Simulation summary

crystal  space group  system  theory  remark  isotropic hyperfine interaction with the ²⁹Si nucleus [MHz]  ²⁹Si anisotropic hyperfine parameter b (with A∥ = a + 2b) [MHz]
4H-silicon carbide  P63mc  O_i-C_i complex, 4H polytype, charge -1, spin 1/2, about Cs symmetry, nucleus: Si with 4 C at 1.83 to 1.89 Å, 2.61 Å from the atom with the most spin, mean of 2 alike  r²SCAN on HSE06 geometries  the isotropic part lacks core polarization  -107  -7.38